{"formula": "bilayer of HfSSe (S-Hf-Se from the bottom) on HfSSe (Se-Hf-S from the bottom) sliding from AcB CaB to AcB AbC stacking", "case": "site order: bottom to top, uppercase = anion", "xc": "r2SCAN+rVV10", "remark": "not checked against measurements", "area-normalized sliding barrier [meV/Å^2]": 1.045, "ideal interlayer shear strength [MPa]": 245, "single-layer 2D elastic constant C11 [N/m]": 84.5, "single-layer 2D elastic constant C12 [N/m]": 15.9}